Computed values

When H loss from adsorbed Mo(NH$_{3}$)F$_{3}$ to give Mo(NH$_{2}$)F$_{3}$* and H* on β-Mo$_{2}$N(001) with Mo/N termination is calculated with rev-vdW-DF2, the N-H distance in the transition state (breaking bond) is 1.28 Å, the magnitude of the transition state's imaginary frequency (rigid slab) is 960 cm-1, the net Bader charge on the adsorbate in the transition state is -1.07 e and the zero-point correction to the forward barrier is -0.15 eV.
We ran rev-vdW-DF2 on the reaction Ti(NH2)CpCl* → TiCp(NH)Cl* + H* on N/Ti-terminated TiN(100) and found that its N-H distance in the transition state (breaking bond) is 1.39 Å, its magnitude of the transition state's imaginary frequency (rigid slab) is 1432 cm-1, its net Bader charge on the adsorbate in the transition state is -0.08 e and its zero-point correction to the forward barrier is -0.15 eV.
We ran rev-vdW-DF2 on the reaction Ta(N(CH3)2)5(NH2)* → Ta(N(CH3)2)5(NH)* + H* on N-terminated ε-TaN(10-11) and found that its N-H distance in the transition state (breaking bond) is 1.37 Å, its magnitude of the transition state's imaginary frequency (rigid slab) is 1563 cm-1, its net Bader charge on the adsorbate in the transition state is -0.71 e and its zero-point correction to the forward barrier is -0.11 eV.
We ran rev-vdW-DF2 on NH* → H* + N* on NH-precovered Mo(110) (7.1 NH/nm²) (in-plane cell area 1.12 nm²) (remark: the layer has a lower arrangement that the search missed; the layer rearranges into a higher form than its reference, and a lower one may exist; the search may have missed a lower arrangement of the layer) and found that its N-H distance in the transition state (breaking bond) is 1.42 Å, its magnitude of the transition state's imaginary frequency (rigid slab) is 1299 cm-1, its net Bader charge on the adsorbate in the transition state is -1.19 e and its zero-point correction to the forward barrier is -0.17 eV.
We ran rev-vdW-DF2 on the reaction CH2C(CH2)NH* → CH2C(CH2)N* + H* on Al-terminated θ-CuAl2(001) (remark: the surface itself rearranges) and found that its N-H distance in the transition state (breaking bond) is 1.74 Å, its magnitude of the transition state's imaginary frequency (rigid slab) is 876 cm-1, its net Bader charge on the adsorbate in the transition state is -2.42 e and its zero-point correction to the forward barrier is -0.22 eV.
We ran rev-vdW-DF2 on the reaction CHNH2* → CHNH* + H* on Si-terminated ZrSi2(021) (axes c < a < b) and found that its N-H distance in the transition state (breaking bond) is 1.49 Å, its magnitude of the transition state's imaginary frequency (rigid slab) is 1292 cm-1, its net Bader charge on the adsorbate in the transition state is -1.20 e and its zero-point correction to the forward barrier is -0.21 eV.
We ran rev-vdW-DF2 on the reaction Me-amd* + NH3* → HMe-amd* + NH2* on Cu(111) (HMe-amd: N,N'-dimethylacetamidine, Me-amd: N,N'-dimethylacetamidinate) and found that its N-H distance in the transition state (breaking bond) is 1.72 Å, its N-H distance in the transition state (forming bond) is 1.08 Å, its magnitude of the transition state's imaginary frequency (rigid slab) is 104 cm-1, its net Bader charge on the adsorbate in the transition state is -0.42 e and its zero-point correction to the forward barrier is -0.04 eV.
When NH$_{3}$* dissociation to NH$_{2}$* + H* on CH/Ru(0001) with 9.8 CH species/nm² (in-plane cell area 1.02 nm²) is calculated with rev-vdW-DF2 (remark: the barrier may be too high, as the path starts above the reactants' lowest state), the N-H distance in the transition state (breaking bond) is 1.40 Å, the magnitude of the transition state's imaginary frequency (rigid slab) is 1294 cm-1, the net Bader charge on the adsorbate in the transition state is -0.12 e and the zero-point correction to the forward barrier is -0.20 eV.